Calculated properties

[rev-vdW-DF2] Sn2Rh (space group Fm-3m, No. 225), +1% biaxial strain parallel to (001): density of states within about 0.2 eV of the Fermi level = 0.447 states/eV per atom, mean Fermi velocity = 7.471 10⁵ m/s, energy relative to the unstrained cell = 2.000 meV/atom, mean in-plane stress, positive in tension = 1.361 GPa
[GGA-PBEsol] Mo2GaC MAX phase (space group P63/mmc), +2% biaxial strain in the (0001) plane, other dimensions held: density of states within about 0.2 eV of the Fermi level = 0.592 states/eV per atom, energy relative to the unstrained cell = 13.43 meV/atom, mean in-plane stress, positive in tension = 7.868 GPa
[r²SCAN] AlTiSi (space group P-62m, No. 189), in the unit cell of ScAlSi: density of states within about 0.2 eV of the Fermi level = 0.791 states/eV per atom
[AM05] δ′-Ti2N: density of states within about 0.2 eV of the Fermi level = 0.424 states/eV per atom
[vdW-DF-cx] InPt4Y (space group F-43m, No. 216): density of states within about 0.2 eV of the Fermi level = 0.560 states/eV per atom
[GGA-PBEsol] Mo5Nb3 (space group P4mm, No. 99) (remark: doubtful): density of states within about 0.2 eV of the Fermi level = 0.534 states/eV per atom
[r²SCAN] Zn2TiSi (space group P4/mmm, No. 123), -1% biaxial strain parallel to (001): density of states within about 0.2 eV of the Fermi level = 0.280 states/eV per atom, mean Fermi velocity = 6.599 10⁵ m/s, energy relative to the unstrained cell = 2.569 meV/atom, mean in-plane stress, positive in tension = -2.978 GPa
[SG4] RuZrSi2 (space group R-3m, No. 166), in the unit cell of ZrCoSi2: density of states within about 0.2 eV of the Fermi level = 0.442 states/eV per atom, mean Fermi velocity = 4.281 10⁵ m/s, Drude plasma energy (mean over directions) = 4.480 eV, Drude plasma energy (in the basal plane) = 4.877 eV, Drude plasma energy (along c) = 3.556 eV, resistivity times mean free path, ρλ (mean over directions) = 13.12 10⁻¹⁶ Ω m²
[GGA-PBEsol] NiRuSr (space group Imma, No. 74): density of states within about 0.2 eV of the Fermi level = 1.024 states/eV per atom, shear modulus (Hill average) = 45.77 GPa, Young's modulus (Hill average) = 120.7 GPa, Poisson's ratio (Hill average) = 0.319, longitudinal speed of sound in a polycrystal = 4.673 km/s, transverse speed of sound in a polycrystal = 2.412 km/s
[HISS] MgYZn2 (space group Fm-3m): density of states within about 0.2 eV of the Fermi level = 0.310 states/eV per atom, mean Fermi velocity = 8.699 10⁵ m/s
[GGA-PBEsol] Zn2YGe (space group P4/mmm, No. 123), +1.6% biaxial strain parallel to (001): density of states within about 0.2 eV of the Fermi level = 0.294 states/eV per atom, mean Fermi velocity = 8.844 10⁵ m/s, energy relative to the unstrained cell = 5.419 meV/atom, mean in-plane stress, positive in tension = 2.943 GPa
[r2SCAN+SOC] CrTiAg2S4 (space group P2/m, No. 10) (remark: doubtful): density of states within about 0.2 eV of the Fermi level = 0.263 states/eV per atom, largest spin moment on one atom = 2.855 μB, largest orbital moment on one atom, in size = 0.019 μB
[GGA-PBEsol] CoSiN2 (space group P63/mmc, No. 194), in the unit cell of CoCN2: density of states within about 0.2 eV of the Fermi level = 0.737 states/eV per atom
[MS0] ZnIrSr2C (space group P4/mmm, No. 123): density of states within about 0.2 eV of the Fermi level = 0.469 states/eV per atom
[SCAN] Fe3MoSi2 (space group P4/mmm, No. 123), +0.8% uniaxial strain parallel to [001]: density of states within about 0.2 eV of the Fermi level = 0.414 states/eV per atom
[LDA] Mo2Si (space group I4/mcm, No. 140), under +5.4% shear between [100] and [001]: density of states within about 0.2 eV of the Fermi level = 0.813 states/eV per atom, energy relative to the unstrained cell = 19.13 meV/atom, shear stress = 8.022 GPa